ordered Sn$_{0.5}$Ge$_{0.5}$Te (R3m)
functional: r2SCAN+rVV10
G: 15.4 GPa
elastic modulus (E): 38.8 GPa
Poisson's ratio (μ): 0.26
density ρ: 5.94 g/cm3
bulk modulus −V(∂P/∂V): 24.5 GPa
universal anisotropy factor A$_{U}$: 0.89

Zn$_{2}$Ag$_{3}$Sr$_{2}$ (C2/m)
functional: r²SCAN
remark: metallic, and in good metals electrons carry most of the heat
K/G: 2.34
longitudinal wave speed c$_{L}$: 3.38 km s⁻¹
transverse elastic wave velocity v$_{t}$: 1.76 km s⁻¹
v$_{m}$: 1.97 km s⁻¹
Debye temperature T$_{D}$: 204 K
minimum phonon thermal conductivity: 0.47 W/(m·K)

CuFe$_{2}$Ti$_{3}$P$_{6}$O$_{24}$ (P1)
functional: HSE06
theoretical bandgap: 2.36 eV

Ga$_{2}$Cd$_{2}$Sr (I4/mmm)
functional: r²SCAN
Sr-site V$_{zz}$: 2.70 ×10²¹ V/m²
EFG asymmetry parameter η at the Sr site: 0.00
Sr NQCC (absolute value): 19.9 MHz
highest Sr NQR frequency: 3.31 MHz
Cd-site V$_{zz}$: -3.29 ×10²¹ V/m²
EFG asymmetry parameter η at the Cd site: 0.00

HgBaSbH (P3m1)
functional: r2SCAN+rVV10
in-plane (ab) electron effective mass: 0.032 m_0
conduction-band effective mass along c: 0.32 m_0

C13H11Cl2N (P-1)
functional: r2SCAN+rVV10
n-type DOS effective mass: 8.9 m_0
conduction band effective density of states N$_{c}$ at 300 K: 6.7e+20 cm⁻³
energy difference between the first and second conduction bands: 0.08 eV
valence-band hole effective mass: 13 m_0
hole DOS mass m$_{dh}$: 9.5 m_0
N$_{V}$ (300 K): 7.3e+20 cm⁻³

Cs2Sn3Cl8 (C2/m)
functional: r2SCAN+rVV10
energy above the hull (EAH): 85 meV per atom
crystal binding energy relative to isolated atoms: 3.26 eV/atom
density ρ: 3.37 g/cm3
E$_{form}$ (SOC): -1.522 eV/atom

Al$_{3}$AuCuNiZr$_{3}$ (P$\bar{6}$)
functional: r²SCAN
CIE L*: 78
CIE a*: 0.00
b* value: 2
C*$_{ab}$: 2

ZrHf$_{2}$B$_{6}$ (P6/mmm)
functional: r²SCAN
plasma frequency: 4.61 eV
v$_{F}$,rms: 9.74 ×10⁵ m/s
product of resistivity and mean free path: 23.0 ×10⁻¹⁶ Ω m²
lowest plasma frequency ω$_{p}$: 4.56 eV
highest plasma frequency ω$_{p}$ in any direction: 4.63 eV
resistivity scaling figure of merit ρλ for the best axis: 22.7 ×10⁻¹⁶ Ω m²

Cr$_{2}$NiK$_{2}$Se$_{6}$ (C2/m)
functional: r²SCAN
energy above the hull (EAH): 25 meV per atom
crystal binding energy relative to isolated atoms: 3.47 eV/atom
density ρ: 4.43 g/cm3

Ti4HgGaN2 (P-6m2)
functional: r²SCAN
mean atomic volume: 13.5 Å³ per atom

Mg3Au4Zn7 (C2/m)
functional: r²SCAN
bare Drude plasma energy: 6.15 eV
minimum principal-axis bare plasma energy ħω_p,min: 5.24 eV
position of the lowest plasmon resonance: 12.31 eV
localized surface plasmon resonance quality factor −ε$_{1}$/ε$_{2}$ at 633 nm: 0.80
absorptance averaged over the solar spectrum in the opaque limit: 25 %
luminous transmittance T$_{lum}$ for a 10 nm thin film: 19 %

GaSeF (Pnnm)
functional: r2SCAN+rVV10 shifted to the HSE06 gap
refractive index n$_{a}$ at 589 nm: 2.23
refractive index along the b axis at 589 nm: 2.14
refractive index n$_{c}$ at 589 nm: 2.44

rocksalt ytterbium(II) selenide (Fm$\bar{3}$m)
functional: r2SCAN+rVV10
450 nm reflectance: 16 %
550 nm reflectance: 15 %
633 nm reflectance: 20 %
650 nm reflectance: 21 %

Mo$_{3}$Zn$_{2}$O$_{8}$ (P6$_{3}$mc)
functional: r2SCAN+U
energy above the hull (EAH): 94 meV per atom
density ρ: 6.35 g/cm3

V$_{3}$CoS$_{6}$ (P6$_{3}$22)
functional: HSE06
theoretical bandgap: 0.49 eV